We ran RPBE//r2SCAN+rVV10 on the removal of one surface atom as MoCl5(g) on monolayer MoS2 with 5.7 S per nm² replaced by Cl (A = 1.40 nm² per surface cell) (remark: not checked against measurements; a rebuilt layer, which a real surface needn't reach; an upper bound; its electronic state is in doubt) and found that its energy cost of removal at the easiest site found, with any ligands abstracted from the surface is 7.05 eV.
We ran transition-state theory on rev-vdW-DF2//r2SCAN+rVV10 on MoOCl4 adsorbed on a full inhibitor layer of pyridine (bound by pyridine → C5H4N* + ½ H2; 4.7 per nm²) on clean W(110) surface (10 Pa gas pressure, 1.48 nm² cell) (remark: not checked against measurements; each molecule is taken to wait as the bound ion; the adsorbed precursor is ionized, so this holds only at about one per cell; with estimated vibrations) and found that its log10 of the equilibrium fractional coverage of the molecular (non-dissociated) precursor state at 400 °C, ignoring its reactions is 0.0.
When an F atom (bonded to 3 Cu of the surface; one of 3 alike) of reacted BrF3 (split into Br (on Cu) and 3 × F (on Cu)) on clean Cu(111) surface (surface concentration Γ = 1.14 nm⁻²) is calculated with r2SCAN on r2SCAN+rVV10 geometries (remark: other products may be lower), the Bader charge on F in the ground state is -0.70 e, the Bader charge on F in the core-hole state, including the charge of the hole is -0.06 e, the Bader electrons gained by the adsorbate upon core-hole creation (overestimates the charge transfer) is 0.41 and the range of initial-state F 1s core-level shifts among like atoms (max − min) is 0.11 eV.
When the gas-phase reaction Mo(CH2CHCHCH2)3 → Mo(CH2CHCHCH2)2 + CH2CHCHCH2 is calculated with ωB97M-V//PBE0-D3(BJ) (remark: not checked against measurements; unsure, as CCSD(T) disagrees; a ground state's spin is unsure), the ΔH_rxn at 298 K is 153.8 kJ/mol.
When Y-doped wurtzite Al0.75Sc0.25N with Y on 8.33% of cation sites (uniform switching path through layered-hexagonal, (0001) film, ε_biax = +1%, one quasirandom Al32Sc12Y4N48 cell) is calculated with r2SCAN+rVV10, the saddle-point volume per cation site is 21.51 Å3, the c/a at the transition state is 1.362 and the calculated energy gap (at the transition state) is 1.8 eV.
We ran PBE0-D3(BJ) on the gas-phase reaction Al(C2H5)2(hfac) → Al(CF2C(O)CHC(CF3)O)(C2H5) + CH3CH2F (hfac: hexafluoroacetylacetonate) (remark: not checked against measurements) and found that its ΔH_rxn at 298 K is 111.5 kJ/mol and its ΔS_rxn (298 K, 1 bar) is 177 J/(mol K).
We ran scalar-relativistic PBE0 on an isolated pair of neutral Kr and Nb atoms (lowest electronic state found, relative to the separate atoms) (remark: not checked against measurements) and found that its energy relative to the separated atoms at R = 2.2 Å is 1.447 eV, its energy relative to the separated atoms at R = 2.4 Å is 0.491 eV, its energy relative to the separated atoms at R = 2.6 Å is 0.127 eV and its energy relative to the separated atoms at R = 2.8 Å is 0.010 eV.
When the gas-phase reaction Hf(CH3O)3Cp + SiH3OH → Hf(OSiH3)(CH3O)3 + CpH (second reactant: a molecular model of a lone silanol, in its smallest model; surface modeled: silica) is calculated with PBE0-D3(BJ)//ωB97X-D3(BJ) (remark: not checked against measurements), the singlet TS enthalpy relative to isolated reactants (T = 298 K) is 35.6 kJ/mol.
When SiF4 adsorbed on Si(100)-(2×1), with one F on each dimer atom (coverage 0.85 per nm², intact) is calculated with ωB97M-V//r2SCAN+rVV10 (remark: not checked against measurements), the energy of adsorption, negative when adsorption is favorable is -0.40 eV.
When acid attack by H3O⁺ on the H-rich nitride or polysilazane model cluster SiH3-NHSiH3 in water with hydrolysis of the Si–N bond (microsolvated by 3 extra waters, 1 mol/L etchant, associative route) is calculated with r2SCAN-D4/SMD//B3LYP-D4 (remark: this method missed its lab check; rough, as its top isn't a saddle; ωB97M-V's Si-N barriers are far below those from measured etch rates), the overall free-energy barrier ΔG‡ (25 °C, largest climb from the reactants or any earlier minimum) is 42.2 kJ/mol and the decadic logarithm of the Eyring–Polanyi rate per bond in s⁻¹ at 25 °C with etchant at 1 mol dm⁻³ is 5.4.
We ran ωB97M-V//r2SCAN+rVV10 on the reaction Zn* + 2 F* + HI(g) → Zn vacancy + ZnFI(g) + HF(g) at a top Zn atom (originally bonded to 4 F and 1 O) on surface-fluorinated wurtzite ZnO(10-10), θ(F) = 11.9 nm⁻² (A = 1.34 nm² per surface cell) (remark: r2SCAN+rVV10 missed its lab check on which materials etch; the surface is metastable, as it has a lower form) and found that its overall reaction energy, normalised to the number of atoms removed is 1.71 eV.
When a Ga atom (bonded to 4 O; 3.64 Å from the defect) at an O vacancy holding two H (charge 0; as two H on metals; the missing O was bonded to 1 Ga and 3 Zn; nearest metals Zn at 2.0 Å, Zn at 2.1 Å, Ga at 2.6 Å, Zn at 2.8 Å and Zn at 3.3 Å) in a-InGaZnO (In:Ga:Zn = 1:3:6) is calculated with LAK on r2SCAN geometries (remark: such values missed their lab check; a learned potential made the glass), the C_Q (e²qQ/h) of ⁷¹Ga is -23.4 MHz.
We ran PBE0-D3(BJ) on the gas-phase reaction CBr3 → CBr2 + Br and found that its bond dissociation enthalpy (BDE) at 298 K is 244.9 kJ/mol and its ΔS_rxn at 298 K and 1 bar is 127 J/(mol K).
When an O atom (bonded to 3 Zn; to 4 Zn without the defect; 2.59 Å from the defect) at an O vacancy holding one H (charge +1; as H on metal; the missing O was bonded to 1 In, 1 Ga and 2 Zn; nearest metals Zn at 1.9 Å, Ga at 1.9 Å, In at 2.2 Å, Zn at 2.4 Å and In at 3.4 Å) in a-InGaZnO (In:Ga:Zn = 1:1:2) is calculated with DFT-r2SCAN (remark: such values missed their lab check; a learned potential made the glass), the ¹⁷O NMR quadrupolar coupling parameter C_Q is 2.87 MHz and the asymmetry ηQ of the quadrupole coupling tensor is 0.23.
We ran r2SCAN+rVV10 on a free-standing (101) film of 8 cation layers cut from tetragonal (P42/nmc) HfO2 (indexed on a 3.6 × 3.6 × 5.2 Å cell, in-plane lattice relaxed, with areas as cut, bare) (remark: not checked against measurements) and found that its energy of the uncleaved crystal above the bulk monoclinic phase (space group P21/c) is 127.8 meV per cation.
When Mg(i) migration in cubic diamond (C) (path: the lowest for long-range travel, charge +2) is calculated with DFT-PBEsol, the diffusion energy barrier is 1.95 eV.
We ran r2SCAN+rVV10 on the reaction [C2H3O2]* + Mo(NMe2)4 → NMe2* + [C2H3O2]Mo(NMe2)3 (Mo(NMe2)4 = tetrakis(dimethylamido)molybdenum) at a full inhibitor layer of acetic acid (bound by AcOH + OH* → C2H3O2* + H2O; 3.4 per nm²) on amorphous SiO2 with 4.1 OH per 100 Å² of surface (slab cell with a surface area of 1.45 nm²) (remark: an unconfirmed saddle; one patch of a glass that a learned potential made; the slab has a lower form) and found that its interatomic distance between the reacting molybdenum and oxygen atoms at the transition state is 3.20 Å, its interatomic distance between the reacting nitrogen and silicon atoms at the transition state is 1.79 Å, its interatomic distance between the reacting molybdenum and nitrogen atoms at the transition state is 2.51 Å and its interatomic distance between the reacting oxygen and silicon atoms at the transition state is 2.28 Å.
When the aqueous cleavage of the Si-O bond of Si(OPO(OH)2)(OSiH3)2-OSiH3 (a cluster model of SiO2) by HF with H3O⁺ (1 M pre-complexed etchant, +3 explicit H2O, associative route) is calculated with r2SCAN-D4/SMD//B3LYP-D4 (remark: this method missed its lab check; the change with temperature is unreliable), the log₁₀(k_TST/s⁻¹) per bond (80 °C, [preassociated etchant] = 1 M) is 5.0.
We ran DFT-r2SCAN on a Zn atom (bonded to 4 O; 3.49 Å from the defect) at interstitial H (charge -1; as a hydroxyl; nearest metals Zn at 2.5 Å, Zn at 2.6 Å, In at 2.7 Å, In at 2.9 Å and Zn at 2.9 Å) in a-InGaZnO (In:Ga:Zn = 2:1:3) (remark: such values missed their lab check; a learned potential made the glass; it may ionize in a larger cell; metals trap two of the electrons, and in HSE06 such forms are almost never as stable as charge +1) and found that its ⁶⁷Zn quadrupolar coupling constant C_Q is 22.6 MHz and its asymmetry ηQ of the quadrupole coupling tensor is 0.51.
When oxygen on the carbon site (O(C)) in 4H-SiC (C site with quasi-cubic stacking, spin magnetic moments of 1 μB in the +1 charge state and 0 μB in the 0 charge state, with the +1 state in a metastable atomic configuration) is calculated with DFT-HSE06, the (+/0) CTL above the VBM is 2.30 eV and the (+/0) CTL below the CBM is 0.84 eV.
When Ti at the coincidence interface of Cu(111) with bcc Ta(110) (one impurity atom per 0.78 nm², near-coincidence match of 14:10 surface cells, in-plane rotation 10.2°, misfit accommodated by straining the tantalum 3.1% and -2.7%) is calculated with DFT-r2SCAN (remark: this method missed its lab check; an idealized interface, with no sites tried inside the Ta; the conductor would break within itself first), the ΔW_sep per solute atom (Rice-Wang), solute on the Ta fracture surface, negative for embrittlement is 0.67 eV and the Δ(2γ_int), solute on the Ta fracture surface is 0.14 J/m^2.
When gaseous FSO3H (name: fluorosulfonic acid) is calculated with ωB97M-V//ωB97X-D3(BJ) (remark: not checked against measurements), the AEA to a weakly bound anionic complex of fragments is 2.10 eV and the anion vertical detachment energy (anion consists of loosely bound fragments) is 4.38 eV.
We ran RPBE on rescaled PBEsol geometries on a foreign W atom on the (110) crystal face of Mo [Im-3m] (unreconstructed vicinal (5 4 -1) surface, steps along [1-11], terrace width 11.5 Å, one W atom per 8.1 Å of step length) (remark: not checked against measurements) and found that its energetic preference for the best step site over the best terrace site (positive for accumulation at steps) is 0.13 eV, its ΔE_step per unit step length (W, terrace → step) is -15 meV/Å, its log10 of the step-to-terrace site occupancy ratio (most stable site of each, dilute Boltzmann estimate at 25 °C) is 2.1, its log10 of the step-to-terrace site occupancy ratio (most stable site of each, dilute Boltzmann estimate at 200 °C) is 1.3 and its log10 of the step-to-terrace site occupancy ratio (most stable site of each, dilute Boltzmann estimate at 400 °C) is 0.9.
We ran scalar-relativistic CCSD(T) on an isolated pair of neutral Ti and Tc atoms (lowest electronic state found, head-on collision, by centre-of-mass energy) (remark: not checked against measurements) and found that its apsis of the collision at 30 eV is 1.207 Å, its apsis of the collision at 100 eV is 0.997 Å, its apsis of the collision at 1000 eV is 0.584 Å and its apsis of the collision at 3000 eV is 0.4019 Å.
We ran rev-vdW-DF2 on r2SCAN+rVV10 geometries on the reaction Zn-O + H2O → Zn-OH + H-O of one molecule with one Zn-O bond in amorphous phase of InGaZnO4 (one typical scissile bond of 1.98 Å, first coordination shell of the attacked Zn: 4 O, of the leaving O: 3 Zn, 1 In at 86°, 109° and 114° from the bond) (remark: the same calculation in r2SCAN+rVV10 missed its lab check on reaction energies; a learned potential made the glass; other bonds change too; the search is unsure in glasses with a metal; the molecule falls apart with no barrier; includes a lasting rearrangement of the glass) and found that its ΔrE relative to the infinitely separated molecule and glass, negative if exoergic is 0.90 eV.
When a Ga atom (bonded to 4 O; 3.19 Å from the defect) at an O vacancy (charge 0; the missing O was bonded to 3 Ga; nearest metals Ga at 1.4 Å, Ga at 1.5 Å, Ga at 2.3 Å, Ga at 3.2 Å and Ga at 3.6 Å) in Ga2O3 (amorphous) is calculated with DFT-r2SCAN (remark: not checked against measurements; a learned potential made the glass; with the core hole its sign may differ), the Ga 1s binding energy shift without final-state effects, relative to the Ga average in the defect-free film is -0.09 eV and the ΔEB(Ga 1s, initial state) with respect to the same site in the defect-free cell is 0.01 eV.
When Br_S point defect in suspended monolayer 1T-ZrS2 is calculated with DFT-HSE06 (remark: a carrier spreads over the cell; such sites, shapes and spins missed their lab check), the overall spin moment when the charge is 0 is 1 μB, the Br–Zr bond length to the nearest neighbor (q = 0) is 2.87 Å and the Bader charge of Br for the defect in charge state 0 is -0.66 e.
When a Si atom (bonded to 3 O at 1.63 to 1.66 Å and 1 Si at 2.42 Å; 1.4 Å from the defect's centre; 2.5 Å into the amorphous SiO2 from the interface) at an O vacancy (charge 0; 3.1 Å into the amorphous SiO2 from the interface) in a stack of SiO2 on Si(001) is calculated with r2SCAN ΔSCF on HSE06 geometries (remark: atoms' shifts narrowly missed their lab check; one small model of the interface; the frozen core made Si's shifts 12% too large in test molecules; includes this model's interface dipole), the Si 2p core-level shift relative to the mean binding energy inside defect-free Si is 3.48 eV.
We ran r2SCAN+rVV10 on the reaction MoCl5 → MoCl4* + Cl* (with one of the surface's O pulled off it and onto the Mo) on amorphous TiO2 with 4.1 OH per 100 Å² of surface (slab cell with a surface area of 1.46 nm²) (remark: one patch of a glass that a learned potential made; other bonds change too) and found that its d_Mo-O (new bond, product state) is 1.65 Å and its d_Cl-Ti (new bond, product state) is 2.28 Å.
When a Zr atom (bonded to 6 O at 2.02 to 2.16 Å; 3.4 Å from the defect's centre; 3.0 Å into the orthorhombic Hf0.5Zr0.5O2 from the electrode's outer plane that the polarization points towards) at Cl on O's site (1.5 Å into the orthorhombic Hf0.5Zr0.5O2 from the electrode's outer plane that the polarization points towards) in a stack of orthorhombic Hf0.5Zr0.5O2 capacitor with W(001) electrodes and 6.0 excess oxygen atoms per nm² is calculated with r2SCAN ΔSCF (remark: atoms' shifts narrowly missed their lab check; one small model of the interface; the stack has a lower, rebuilt form; includes a wider rearrangement of the stack; without the defect, a final state screened by an electron from the metal, up to 1 eV under the poorly screened one; a final state screened by an electron from the metal, up to 1 eV under the poorly screened one), the XPS binding-energy shift of Zr 3d from the same atom's defect-free value is 0.27 eV.
We ran DFT-r2SCAN on Ti substituting for Si at the coincidence interface of C54 TiSi2(001) with Ti-terminated TiN(111) (substituting on the most open Si site, one antisite atom per 1.38 nm², matched at 7:19 surface cells, rotated by 4.2°, TiN strained by -3.1% and -3.6%, with a the shortest axis and c the longest) (remark: not checked against measurements; an idealized interface, with no sites tried inside the TiN; a lower, rearranged form isn't counted; may not be fully relaxed; the host has moments that may be an artifact; the interface was relaxed in a higher electronic state) and found that its segregation energy from substitutional solution in the TiSi2 bulk (negative when the solute is bound) is -0.62 eV.
We ran r2SCAN+rVV10 on Zr(NEtMe)4 adsorbed on a free monolayer of WSe2 (coverage 0.66 per nm², intact) and found that its surface distortion energy is 0.00 eV, its adsorbate deformation energy is 0.11 eV, its interaction energy between the distorted adsorbate and distorted surface is -0.96 eV and its nonlocal dispersion contribution to the adsorption energy is -0.75 eV.